## ScV/amorphous alumina interface
r²SCAN results
remark: a learned potential made the glass
work function Φ of the detached electrode: 3.11 eV
rigid work of separation: 3.81 J/m2

## Im-3m lithium(100)/Pnma Ir2Si(100)
r²SCAN+rVV10 results
work of separation per unit area: 3.34 J/m2
minimum interfacial distance: 2.47 angstrom
contact potential difference: -1.82 eV

## P6_322 barium aluminate (0001)/P6_3/mmc molybdenum diselenide (0001)
r²SCAN+rVV10 results
work of separation per unit area: 0.431 J/m2
minimum interfacial distance: 2.90 angstrom
interface dipole (ID): 0.424 eV

## Fm-3m Ca(110) on Cmc21 Mg2PN3(100)
r²SCAN+rVV10 results
minimum interfacial distance: 2.36 angstrom
interface dipole (ID): 1.06 eV

## Mg0.125Cd0.125Zn0.75O/Mg0.1875Cd0.125Zn0.6875O heterojunction, (10−10) orientation, at the in-plane lattice constant of ZnO
HSE06 + SOC results
conduction band step from Mg0.125Cd0.125Zn0.75O to Mg0.1875Cd0.125Zn0.6875O: 0.0232 eV
theoretical band gap Eg of Mg0.125Cd0.125Zn0.75O: 2.42 eV
theoretical band gap Eg of Mg0.1875Cd0.125Zn0.6875O: 2.53 eV

## Pm-3m BaZrO3(110) on F-43m BeSe(110)
r²SCAN+rVV10 results
work of separation per unit area: 1.50 J/m2
minimum interfacial distance: 1.53 angstrom
interface dipole (ID): -1.96 eV

## Ga(010) on KCl(001) (rock salt structure)
r²SCAN+rVV10 results
remark: this method failed a lab check: a work of adhesion's change between two substrates
interface separation energy: 0.200 J/m2
Wad (capped at 2γ_metal): 0.204 J/m2
contact angle: 148 °

## Pnma LaScO3(001) on I-42d CuInSe2(110)
r²SCAN+rVV10 with HSE06 band edges results
valence band step from CuInSe2 to LaScO3: -2.18 eV
conduction band step from CuInSe2 to LaScO3: 2.92 eV

## rock-salt ThN (space group Fm-3m)
r²SCAN results
elastic shear modulus: 91 GPa
tensile modulus: 236 GPa

## P6_322 SrTa4O11(10-12)/R-3 calcium stannate (01-12)
r²SCAN+rVV10 results
work of separation per unit area: 1.87 J/m2
minimum interfacial distance: 1.88 angstrom
interface dipole (ID): 1.04 eV

## film of Fm-3m germanium telluride (100) on I-42m Cu2CdSiTe4(001)
r²SCAN+rVV10 with HSE06 band edges results
valence band step from Cu2CdSiTe4 to GeTe: 0.373 eV
conduction band step from Cu2CdSiTe4 to GeTe: -0.485 eV

## I4/mcm Hf2Ge(112) on Pnma TcP3(100)
r²SCAN+rVV10 results
minimum interfacial distance: 2.46 angstrom
interface dipole (ID): -1.64 eV

## PtGe on Ge(111)
r²SCAN results
γ_int: 0.686 J/m2

## P4/mmm Ba2Nb5O9(001)/I4/mcm Zr2Ni(101)
r²SCAN+rVV10 results
work of separation per unit area: 2.54 J/m2
minimum interfacial distance: 1.99 angstrom
contact potential difference: -0.365 eV

## P4/mmm BaNb4O6(001)/F-43m cadmium selenide (110) stack
r²SCAN+rVV10 with HSE06 band edges results
remark: this method failed a lab check: a barrier's change between two metals on one substrate
barrier height ΦBn: -0.550 eV
barrier height ΦBp: 1.94 eV

## P2_1/c Pt5Se4(001)/P31c silicon nitride (10-10)
r²SCAN+rVV10 results
remark: this method failed a lab check: work of separation
work of separation per unit area: 1.28 J/m2

## Pm-3m ruthenium aluminide (110)/Fm-3m tantalum nitride (100)
r²SCAN+rVV10 results
work of separation per unit area: 3.55 J/m2
minimum interfacial distance: 2.15 angstrom
contact potential difference: 1.70 eV

## P63/mmc Zr(10-11) on R-3m NaRhO2(10-14), fit 3
r²SCAN+rVV10 results
remark: this method failed a lab check: work of separation
work of separation per unit area: 4.11 J/m2

## Fm-3m copper(111)/R-3m potassium lutetium sulfide (10-14) stack
r²SCAN+rVV10 with HSE06 band edges results
remark: this method failed a lab check: a barrier's change between two metals on one substrate
barrier height ΦBn: 0.891 eV
barrier height ΦBp: 2.39 eV

## Pna2_1 zinc chloride (100)/I-42m Zr3GeO8(101)
r²SCAN+rVV10 results
work of separation per unit area: 1.19 J/m2
minimum interfacial distance: 1.97 angstrom
interface dipole (ID): 2.51 eV

## Fm-3m niobium nitride (100)/Ia-3 silver hexafluoroantimonate (100) stack, coincidence cell 2
r²SCAN+rVV10 with HSE06 band edges results
remark: this method failed a lab check: a barrier's change between two metals on one substrate
barrier height ΦBn: 0.116 eV
barrier height ΦBp: 3.22 eV

## single-layer WSi2N4/gold(100)
r²SCAN+rVV10 with HSE06 band edges results
remark: this method failed a lab check: a barrier's change between two contacts, against spectra
barrier height ΦBn: 1.50 eV
barrier height ΦBp: 1.20 eV

## film of P6_3/mmc lithium peroxide (11-20) on P-43m copper vanadium selenide (110)
r²SCAN+rVV10 with HSE06 band edges results
valence band step from Cu3VSe4 to LiO: -2.12 eV
conduction band step from Cu3VSe4 to LiO: 0.549 eV

## film of P-4m2 Ga2AsP(100) [zincblende (110)] on F-43m indium antimonide (110)
r²SCAN+rVV10 with HSE06 band edges results
valence band step from InSb to Ga2AsP: -0.499 eV
conduction band step from InSb to Ga2AsP: 1.17 eV

## Sn2Ni4Sr (space group I4/mcm)
GGA-PBEsol results
ρ_calc: 7.99 g/cc
energy relative to competing phases: -12 meV/atom
D(EF): 0.67 per eV per atom

## P63mc ZnO(0001)B on F-43m BP(111)A, fit 2
r²SCAN+rVV10 with HSE06 band edges results
valence band step from BP to ZnO: -2.15 eV
conduction band step from BP to ZnO: -1.58 eV

## zinc oxide/Mg0.0625Cd0.25Zn0.6875O heterojunction, (10−10) orientation, at the in-plane lattice constant of ZnO
HSE06 + SOC results
remark: this method failed a lab check: barrier for holes
valence band step from Mg0.0625Cd0.25Zn0.6875O to ZnO: -0.0615 eV

## film of I-42d CaGeN2(110) on Fm-3m barium fluoride (111)
r²SCAN+rVV10 with HSE06 band edges results
valence band step from BaF2 to CaGeN2: 4.54 eV
conduction band step from BaF2 to CaGeN2: -0.283 eV

## bilayer MoSSe
r²SCAN+rVV10 results
interlayer normal stiffness: 73.0 GPa/nm
shear-mode force constant per unit area: 23.8 GPa/nm
interlayer gap between outermost atomic planes: 3.18 angstrom

## Pb3Ni on amorphous Al2O3
r²SCAN with HSE06 band edges results
remark: a learned potential made the glass; doubtful
barrier height ΦBp: 4.26 eV

## Fm-3m praseodymium dihydride (111)/I-42d CaGeN2(110)
r²SCAN+rVV10 results
remark: this method failed a lab check: work of separation
work of separation per unit area: 1.57 J/m2

## P-1 CaGe2O5(010) on Fd-3m Si(100)
r²SCAN+rVV10 with HSE06 band edges results
valence band step from Si to CaGe2O5: -3.91 eV
conduction band step from Si to CaGe2O5: -0.358 eV